First-principles data

Formula  Space group  System  Method  Remark  Result
tetragonal Sr4MnSnO8  P4/mmm, No. 123  N_O (next to 1 Sn), 1 in 16  DFT-PBEsol  not the ground state; doubtful  spin polarisation near the Fermi level 86.96 %
SrWO4 (strontium tungstate)  -  (010) thin film, about 12 Å thick (on the ordered crystal's own axes), with Se for the outermost O  DFT-r2SCAN  -  ionization energy 5.98 eV
Sc3Pt2  P-3m1  (10-10) surface, 3.9 Å film  DFT-r2SCAN  -  work function 3.44 eV
Tc2P3  -  (100) thin film, about 10 Å thick, with As for the outermost P  DFT-PBEsol  -  mean distance to the nearest neighbour 2.365 Å; height between the outermost atoms 9.018 Å; distance from a replaced site to the nearest atom of the rest of the film 2.512 Å
Mg3PtPd  Cmcm  -  PET-MAD-S 1.6 (machine-learned potential)  -  bulk modulus 80 GPa
MgY2  P4/mmm  (110) surface, 10.3 Å film  DFT-r2SCAN  -  work function 3.22 eV
RuRh2Ga3  P-3m1  (10-10) surface, 3.7 Å film  DFT-HSE06  doubtful: it includes the strain energy of another functional's geometry  surface energy 2.18 J/m²
Ti2AlC MAX phase  P63/mmc  Ca substituting for Ti, 1 in 16  vdW-DF-cx  doubtful: it includes the strain energy of another functional's geometry  substitution energy 3.29 eV
tetragonal TaW2Mo5  I4/mmm, No. 139  -  DFT-r2SCAN  -  density of states within about 0.4 eV of the Fermi level 0.459 states/eV per atom
tetragonal SrAg2GaGe  I4mm, No. 107  neutral V_Ag, 25-atom cell  DFT-PBEsol  -  density of states within about 0.4 eV of the Fermi level 0.442 states/eV per atom
trigonal Y2Pt4InGa  P-3m1, No. 164  -  HISS+SOC  -  density of states within about 0.2 eV of the Fermi level 0.443 states/eV per atom
YAsTe  P4/nmm  neutral Y-on-Te antisite, 48-atom cell, from the pure elements  r2SCAN+SOC  doubtful: it includes the strain energy of another functional's geometry  formation energy 0.89 eV